alpha-SnO (space group #129), two-dimensional structure, 3-layer stack; LDA; ionization potential 4.56 eV [experimental value: SnO (P4/nmm): ionisation energy = 4.65 eV (film, p-type, measured in air, photoelectron spectroscopy in air)]
B20 CoSi (space group P213), (001) surface, 8.9 Å film; r2SCAN (remark: doubtful: it includes the strain energy of another functional's geometry); surface energy 2.11 J/m2
CsC8 (space group #191), (10-10) surface plane, slab thickness = 4.3 Å; PBEsol; density of states within about 0.2 eV of the Fermi level 0.205 states/eV per atom
In3P2As (space group I-4m2); r2SCAN; lattice constant a 4.224 Å; lattice constant c 17.92 Å; density 5.001 g/cm³; mean distance to the nearest neighbour 2.577 Å; mean distance from As to its 4 nearest neighbours 2.624 Å
TiSi, (100) film, about 10 Å thick, with Al for the outermost Si; PBE; work function 3.10 eV
zinc-blende InSb, (110) surface plane, slab thickness = 9.3 Å; PBEsol (remark: doubtful: it includes the strain energy of another functional's geometry); surface energy 0.43 J/m2
In2GaN2As (space group #44), (010) surface plane, slab thickness = 7.5 Å; LDA (remark: doubtful: it includes the strain energy of another functional's geometry); surface energy 0.99 J/m2
Ga2InN3 (space group P21/m); LDA; calculated band gap 0.00 eV